First-principles data

| compound | functional | remark | shortest Hf–N bond length between adsorbate and surface [Å] | d_min(Hf_ads-Hf_surf) [Å] | shortest C–Hf bond length between adsorbate and surface [Å] | shortest N–Hf bond length between adsorbate and surface [Å] | Hf–C bond length in the adsorbate [Å] | longest Hf-N bond length in the adsorbate [Å] |
|---|---|---|---|---|---|---|---|---|
| Hf(CH3NCH2)(N(CH3)2) adsorbed on Hf/N-terminated HfN(100) | rev-vdW-DF2 | the program warned about an electronic state | 2.15 | 3.14 | 2.40 | 2.36 | 2.49 | 2.22 |